Calculated properties

| Formula | Space group | Functional | Remark | Polycrystalline transverse sound velocity [km s⁻¹] | Elastic-constant Debye temperature TD [K] |
|---|---|---|---|---|---|
| Rb3I2Cl | Cmcm | PET-OMAD-S (machine-learned potential) | - | 1.211 | 114.4 |
| Ba2N2Cl | C2/c | GGA-PBEsol | - | 2.076 | 243.7 |
| ZnLuNO | Pmma | GGA-PBEsol | - | 2.314 | 328.0 |
| LaIn4AgS8 | R3m | PET-OMAD-S (machine-learned potential) | - | 1.673 | 196.2 |
| CaTl2Cl4 | C2/m | r2SCAN meta-GGA | - | 1.395 | 147.9 |
| Sc5FeS6 | P-31m | r2SCAN meta-GGA | not the ground state | 3.963 | 504.3 |
| Ca2La2Al3GaSi4 | Cm | PET-OMAD-S (machine-learned potential) | - | 3.056 | 361.1 |
| MnCdCl2 | C2/m | GGA-PBEsol | - | 1.218 | 139.4 |
| EuZn2GaSi | I4mm | HSE06 hybrid DFT | - | 2.895 | 353.4 |
| Ba6Sr2CaZn3 | Cmm2 | HSE06 hybrid DFT | - | 1.544 | 140.8 |
| Na2AgCl3 | Immm | PBEsol+D3(BJ) | - | 2.027 | 248.5 |
| CaZr2SeO8 | Cmmm | GGA-PBEsol | - | 4.174 | 605.3 |
| Sr4NiPtCu2P4 | Imm2 | GGA-PBEsol | - | 2.837 | 344.7 |
| Ga2Al3As5 | Imm2 | r2SCAN meta-GGA | - | 3.264 | 380.1 |
| GaAl2N2Sb | P2_1 | GGA-PBEsol | - | 3.474 | 469.5 |
| Ga4BP5 | I-4 | GGA-PBEsol | - | 3.966 | 498.7 |